germanium, sheet by DFT (r2SCAN) (remark: doubtful) → work function 4.88 eV
stannous fluoride (P4_12_12), +1.6% uniaxial strain along [100], other dimensions held by DFT (PBE) → energy relative to the unstrained cell 0.220 meV/atom, uniaxial stress, positive in tension 0.226 GPa
Ba2SnTiO6 (P4/mmm), +3% shear strain between [100] and [001] by optB88-vdW → hole mass (harmonic mean over directions) 1.139 m_e
CaMgFeH6 (F-43m), +1.5% biaxial strain in the (110) plane by SevenNet-0 (machine-learned potential) → lowest optical phonon at the zone centre (negative if imaginary) -307.5 cm⁻¹
Sr3Fe2O5 (Immm), +1% biaxial strain in the (001) plane by DFT-LDA → computed band gap 0.00 eV
Ca2In (Pnma) by DFT (PBEsol) → density of states within about 0.4 eV of the Fermi level 0.782 states/eV per atom
InGaO3 (R32), -0.75% biaxial strain in the (0001) plane by DFT (PBE) → energy relative to the unstrained cell 1.590 meV/atom, mean in-plane stress, positive in tension -2.679 GPa
In6As2PSb3 (P31m) by DFT (PBE) → formation energy -0.14 eV per atom
Ni2Pt2GeSi3 (Pm), -1.6% uniaxial strain along [010] by DFT (PBE) (remark: doubtful: the k-mesh, or the interpolation on it, may be too coarse) → density of states within about 0.2 eV of the Fermi level 0.300 states/eV per atom
ZrSnS4, sheet, +2% uniaxial strain in its plane, at right angles to a shortest lattice vector, other dimensions held by DFT (PBE) → mean distance to the nearest neighbour 2.571 Å, height between the outermost atoms 2.896 Å, shortest distance from S to its first shell of neighbours 2.568 Å, longest distance from S to its first shell of neighbours 2.672 Å
thallium lead iodide (Cmcm), +4.5% shear strain between [001] and [100] by DFT (PBE) → mean distance to the nearest neighbour 3.306 Å, shortest distance from I to its first shell of neighbours 3.255 Å, longest distance from I to its first shell of neighbours 3.488 Å
ScHf5 (P-62m), at 2 GPa by PET-MAD-S 1.6 (machine-learned potential) → volume 22.2 Å³ per atom